VO(PO4) [P4/n], at 600 K / r²SCAN+rVV10 / median velocity of phonons carrying heat along the best-conducting direction: 2.7 km s⁻¹ / median heat-carrier lifetime in the most thermally conductive direction: 1.3 ps
trigonal BaMnO6Pt [P312], 300 K / DFT (r2SCAN) / κ-weighted median phonon group velocity for transport along the least conductive direction: 1.5 km s⁻¹ / median lifetime of heat-carrying phonons along the direction of lowest thermal conductivity: 15 ps
monoclinic InSbSe [Cm], 600 K / r²SCAN+rVV10 / median velocity of phonons carrying heat along the best-conducting direction: 1.3 km s⁻¹ / median heat-carrier lifetime in the most thermally conductive direction: 9.6 ps
InSbO4 [Cmmm], at 600 K / DFT (r2SCAN) / median velocity of phonons carrying heat along the best-conducting direction: 3.4 km s⁻¹ / median heat-carrier lifetime in the most thermally conductive direction: 5.7 ps
AuAsSe [Pca21], at 300 K / r²SCAN+rVV10 / κ-weighted median phonon group velocity for transport along the least conductive direction: 0.91 km s⁻¹ / median lifetime of heat-carrying phonons along the direction of lowest thermal conductivity: 80 ps
monoclinic CrPS3Se [C2/m], 300 K / r²SCAN+rVV10 / median velocity of phonons carrying heat along the best-conducting direction: 2.7 km s⁻¹ / median heat-carrier lifetime in the most thermally conductive direction: 26 ps
Tl2Cu2NpS4 [C2/m], at 300 K / DFT (r2SCAN) / κ-weighted median phonon group velocity for transport along the least conductive direction: 1.0 km s⁻¹ / median lifetime of heat-carrying phonons along the direction of lowest thermal conductivity: 13 ps
monoclinic O6Pt2Sr3 [C2/c], 600 K / DFT (r2SCAN) / median velocity of phonons carrying heat along the best-conducting direction: 1.8 km s⁻¹ / median heat-carrier lifetime in the most thermally conductive direction: 4.2 ps
orthorhombic CsNaO3Ti [Cmcm], 300 K / DFT (r2SCAN) / κ-weighted median phonon group velocity for transport along the least conductive direction: 1.8 km s⁻¹ / median lifetime of heat-carrying phonons along the direction of lowest thermal conductivity: 14 ps
monoclinic NiO3Si [C2/c], 300 K / r²SCAN+U / median velocity of phonons carrying heat along the best-conducting direction: 3.0 km s⁻¹ / median heat-carrier lifetime in the most thermally conductive direction: 3.8 ps
CrAsS3 [Pnma], at 600 K / r²SCAN+rVV10 / median velocity of phonons carrying heat along the best-conducting direction: 2.3 km s⁻¹ / median heat-carrier lifetime in the most thermally conductive direction: 3.8 ps
Li2CdSiO4 [Pmn21], at 300 K / DFT (r2SCAN) / κ-weighted median phonon group velocity for transport along the least conductive direction: 1.8 km s⁻¹ / median lifetime of heat-carrying phonons along the direction of lowest thermal conductivity: 22 ps
triclinic CuMoO4 [P-1], 300 K / DFT (r2SCAN) / median velocity of phonons carrying heat along the best-conducting direction: 2.6 km s⁻¹ / median heat-carrier lifetime in the most thermally conductive direction: 7.1 ps
monoclinic Cu2MoO5 [C2/m], 300 K / DFT (r2SCAN) / κ-weighted median phonon group velocity for transport along the least conductive direction: 1.7 km s⁻¹ / median lifetime of heat-carrying phonons along the direction of lowest thermal conductivity: 4.5 ps
ZrTe3 [P21/m], at 300 K / r²SCAN+rVV10 / median velocity of phonons carrying heat along the best-conducting direction: 1.6 km s⁻¹ / median heat-carrier lifetime in the most thermally conductive direction: 18 ps
monoclinic ordered ZrSe1.5S1.5 [Pm], 300 K / r²SCAN+rVV10 / median velocity of phonons carrying heat along the best-conducting direction: 2.2 km s⁻¹ / median heat-carrier lifetime in the most thermally conductive direction: 19 ps